Calculated properties

ruthenium aluminide (space group Pm-3m, no. 221), randomly distributed substitutional W on Al sites, 11.8 per 100 lattice sites, or 24% of the Al sites / DFT-PBEsol / closest W···W contact: 3.01 Å / minimum interatomic distance r_min for W-Al pairs: 2.86 Å / minimum interatomic distance r_min for W-Ru pairs: 2.47 Å / closest Al···Al contact: 2.89 Å / minimum interatomic distance r_min for Al-Ru pairs: 2.53 Å / closest Ru···Ru contact: 2.94 Å